r2SCAN meta-GGA gives GaMoLa in No. 63 a ΔEf of -0.4 eV/atom.